Computed values

r2SCAN+rVV10 predicts that a surface Rh atom (bonded to 9 Rh, and to N of the adsorbate; 0.1 Å above the adsorbate-free surface's top heavy atom; one of 3 alike) beside reacted NF3 (split into N (on Rh) and 3 × F (on Rh)) on uncovered (111) face of rhodium (coverage 1.01 per nm²) (remark: other products may be lower) has a shortest bond length Rh-Rh of 2.61 Å, a longest bond length Rh-Rh of 2.79 Å and a bond length Rh-N (to the adsorbate) of 1.87 Å.